First-principles data

cubic Sr₂AgSb (Fm3̄m, no. 225) by r²SCAN+rVV10 shifted to the HSE06 gap → refractive index in the long-wavelength limit 5.92, high-frequency dielectric constant 35.0, refractive index at a wavelength of 589 nm 2.71, direct optical absorption onset E_onset at 1 μm⁻¹ 0.43 eV, computed E_onset − Eg 0.15 eV, direct optical absorption onset E_onset at 10 μm⁻¹ 0.60 eV
cubic Ba₂AuBi (Fm3̄m, no. 225) by r²SCAN+rVV10 shifted to the HSE06 gap → refractive index in the long-wavelength limit 4.17, high-frequency dielectric constant 17.4, refractive index at a wavelength of 589 nm 3.87, direct optical absorption onset E_onset at 1 μm⁻¹ 1.15 eV, computed E_onset − Eg 0.41 eV, direct optical absorption onset E_onset at 10 μm⁻¹ 1.18 eV
monoclinic Tl₂Ce₂NpS₆ (C2/m, no. 12) by r²SCAN+rVV10 shifted to the HSE06 gap → refractive index in the long-wavelength limit 2.36, high-frequency dielectric constant 5.56, refractive index at a wavelength of 589 nm 3.53, birefringence in the long-wavelength limit 0.184, Δn at 589 nm 1.524, direct optical absorption onset E_onset at 1 μm⁻¹ 2.10 eV
cubic Sm₃DyN₄ (Pm3̄m, no. 221) by r²SCAN shifted to the HSE06 gap (remark: 4f levels left out) → refractive index in the long-wavelength limit 3.47, high-frequency dielectric constant 12.1, refractive index at a wavelength of 589 nm 2.78, direct optical absorption onset E_onset at 1 μm⁻¹ 0.78 eV, computed E_onset − Eg 0.09 eV, direct optical absorption onset E_onset at 10 μm⁻¹ 0.97 eV
orthorhombic Li₂NiCl₄ (Cmmm, no. 65) by r²SCAN+U shifted to the HSE06 gap → refractive index in the long-wavelength limit 1.77, high-frequency dielectric constant 3.15, refractive index at a wavelength of 589 nm 1.80, birefringence in the long-wavelength limit 0.030, Δn at 589 nm 0.034, V-number 39
anorthite (CAS2) (P1̄, no. 2) by r²SCAN shifted to the HSE06 gap → refractive index in the long-wavelength limit 1.57, high-frequency dielectric constant 2.46, refractive index at a wavelength of 589 nm 1.58, birefringence in the long-wavelength limit 0.017, Δn at 589 nm 0.017, V-number 75; vs lab value: refractive index 1.585 (anorthite, average index), size of the birefringence 0.013 (anorthite, at 589 nm, approximate value)
orthorhombic SrAu₂SiS₄ (I222, no. 23) by r²SCAN+rVV10 shifted to the HSE06 gap → refractive index in the long-wavelength limit 2.49, high-frequency dielectric constant 6.22, refractive index at a wavelength of 589 nm 2.66, birefringence in the long-wavelength limit 0.141, Δn at 589 nm 0.105, direct optical absorption onset E_onset at 1 μm⁻¹ 2.76 eV
orthorhombic Rb₂MnS₃ (Cmce, no. 64) by r²SCAN+rVV10 shifted to the HSE06 gap → refractive index in the long-wavelength limit 2.77, high-frequency dielectric constant 7.67, refractive index at a wavelength of 589 nm 2.25, birefringence in the long-wavelength limit 0.717, Δn at 589 nm 0.620, direct optical absorption onset E_onset at 1 μm⁻¹ 0.92 eV
tetragonal Ag₂SnCl₄ (I4₁/amd, no. 141) by r²SCAN+rVV10 shifted to the HSE06 gap → refractive index in the long-wavelength limit 2.17, high-frequency dielectric constant 4.72, refractive index at a wavelength of 589 nm 2.27, birefringence in the long-wavelength limit 0.038, Δn at 589 nm 0.062, V-number 15
C9H8F7NSi (P-1) by r²SCAN+rVV10 shifted to the HSE06 gap → refractive index in the long-wavelength limit 1.61, high-frequency dielectric constant 2.60, refractive index at a wavelength of 589 nm 1.64, birefringence in the long-wavelength limit 0.213, Δn at 589 nm 0.238, V-number 32
monoclinic C₄H₁₀Bi (P2₁/c, no. 14) by r²SCAN+rVV10 shifted to the HSE06 gap → refractive index in the long-wavelength limit 1.98, high-frequency dielectric constant 3.91, refractive index at a wavelength of 589 nm 2.09, birefringence in the long-wavelength limit 0.113, Δn at 589 nm 0.196, V-number 10
monoclinic Y₂Mn₃Sb₃O₁₄ (C2/m, no. 12) by r²SCAN+U shifted to the HSE06 gap → refractive index in the long-wavelength limit 1.95, high-frequency dielectric constant 3.79, refractive index at a wavelength of 589 nm 1.98, birefringence in the long-wavelength limit 0.057, Δn at 589 nm 0.064, V-number 33
triclinic Hg₃Sb₂Br₂ (P1̄, no. 2) by r²SCAN+rVV10 shifted to the HSE06 gap → refractive index in the long-wavelength limit 3.50, high-frequency dielectric constant 12.3, refractive index at a wavelength of 589 nm 3.25, birefringence in the long-wavelength limit 1.102, Δn at 589 nm 0.610, direct optical absorption onset E_onset at 1 μm⁻¹ 1.25 eV
RbCuO (I4/mmm) by r²SCAN shifted to the HSE06 gap → refractive index in the long-wavelength limit 1.86, high-frequency dielectric constant 3.46, refractive index at a wavelength of 589 nm 1.94, birefringence in the long-wavelength limit 0.115, Δn at 589 nm 0.154, V-number 13
cubic Rb₆Ba₄Cu₁₂Se₁₃ (Im3̄, no. 204) by r²SCAN+rVV10 shifted to the HSE06 gap → refractive index in the long-wavelength limit 2.45, high-frequency dielectric constant 5.99, refractive index at a wavelength of 589 nm 2.70, direct optical absorption onset E_onset at 1 μm⁻¹ 1.80 eV, computed E_onset − Eg 0.02 eV, direct optical absorption onset E_onset at 10 μm⁻¹ 2.73 eV
cubic K₄YNp₃O₁₂ (Im3̄m, no. 229) by r²SCAN shifted to the HSE06 gap → refractive index in the long-wavelength limit 2.03, high-frequency dielectric constant 4.13, refractive index at a wavelength of 589 nm 2.12, direct optical absorption onset E_onset at 1 μm⁻¹ 2.85 eV, computed E_onset − Eg 0.16 eV, direct optical absorption onset E_onset at 10 μm⁻¹ 3.03 eV
hexagonal FrVI₃ (P6₃/mmc, no. 194) by r²SCAN+U+rVV10 shifted to the HSE06 gap → refractive index in the long-wavelength limit 1.99, high-frequency dielectric constant 3.95, refractive index at a wavelength of 589 nm 2.04, birefringence in the long-wavelength limit 0.027, Δn at 589 nm 0.032, V-number 24
NaTl2TiF6 (I4/mmm) by r²SCAN+U shifted to the HSE06 gap → refractive index in the long-wavelength limit 1.74, high-frequency dielectric constant 3.02, refractive index at a wavelength of 589 nm 1.77, birefringence in the long-wavelength limit 0.020, Δn at 589 nm 0.021, direct optical absorption onset E_onset at 1 μm⁻¹ 5.64 eV
orthorhombic NaCeMoO₄ (Imma, no. 74) by r²SCAN+U shifted to the HSE06 gap → refractive index in the long-wavelength limit 2.15, high-frequency dielectric constant 4.63, refractive index at a wavelength of 589 nm 2.51, birefringence in the long-wavelength limit 0.141, Δn at 589 nm 0.296, direct optical absorption onset E_onset at 1 μm⁻¹ 2.06 eV
C7H6CuIN4 (P-1) by r²SCAN+rVV10 shifted to the HSE06 gap → refractive index in the long-wavelength limit 1.95, high-frequency dielectric constant 3.81, refractive index at a wavelength of 589 nm 2.08, birefringence in the long-wavelength limit 0.381, Δn at 589 nm 0.448, direct optical absorption onset E_onset at 1 μm⁻¹ 2.53 eV
monoclinic SrCuCrTe₃ (P2₁/m, no. 11) by r²SCAN+rVV10 shifted to the HSE06 gap → refractive index in the long-wavelength limit 3.34, high-frequency dielectric constant 11.2, refractive index at a wavelength of 589 nm 3.64, birefringence in the long-wavelength limit 0.341, Δn at 589 nm 0.584, direct optical absorption onset E_onset at 1 μm⁻¹ 0.73 eV
α-dicalcium silicate hydrate (Ca₂SiO₃(OH)₂) by r²SCAN shifted to the HSE06 gap → refractive index in the long-wavelength limit 1.62, high-frequency dielectric constant 2.64, refractive index at a wavelength of 589 nm 1.64, birefringence in the long-wavelength limit 0.015, Δn at 589 nm 0.015, V-number 65; vs lab value: refractive index 1.633 (α-dicalcium silicate hydrate, orthorhombic, at 589 nm, greatest principal value); Ca2SiO3(OH)2 (hillebrandite, Cmc21): size of the birefringence 0.007 (single crystal, at 589 nm)
KGdP2O7 (C2) by r²SCAN shifted to the HSE06 gap → refractive index in the long-wavelength limit 1.59, high-frequency dielectric constant 2.53, refractive index at a wavelength of 589 nm 1.60, birefringence in the long-wavelength limit 0.012, Δn at 589 nm 0.012, V-number 87
Na2CuP4O12 (C2/c) by r²SCAN shifted to the HSE06 gap → refractive index in the long-wavelength limit 1.53, high-frequency dielectric constant 2.34, refractive index at a wavelength of 589 nm 1.54, birefringence in the long-wavelength limit 0.047, Δn at 589 nm 0.052, V-number 76